Calculated properties

## cubic Mn3SnC [Pm-3m]
DFT-PBE results
mean atomic volume: 11.8 Å3/atom

## rhombohedral PbCdTe2 [R-3m], +0.5% biaxial strain in the (0001) plane
DFT-PBEsol results
remark: doubtful
density of states within about 0.2 eV of the Fermi energy: 0.103 states/eV per atom

## tetragonal TiZrC2 [P4/mmm]
DFT-r2SCAN results
enthalpy of formation: -0.95 eV per atom

## CdSiS3, two-dimensional crystal
DFT-HSE06 results
remark: doubtful: this k-mesh is coarse for a metal
electron work function: 4.85 eV

## monoclinic SnGeS2Se2 [Pm], +2.4% uniaxial strain along [001], other dimensions held
PBE+D3(BJ) results
lowest zone-centre optic mode frequency (negative when imaginary): 72.28 cm⁻¹

## orthorhombic SrCr2P2 [Cccm]
DFT-PBE results
enthalpy of formation: -0.29 eV per atom

## tetragonal ScInN2 [P4/mmm], at 6 GPa
DFT-PBE results
isotropic shear modulus μ (Hill approximation): 123.1 GPa
E_VRH: 307.5 GPa
C11: 392.0 GPa
C12: 95.38 GPa
C13: 133.8 GPa

## trigonal CdZnSSe [P3m1]
MACE-MPA-0 (machine-learned potential) results
enthalpy of formation: -0.65 eV per atom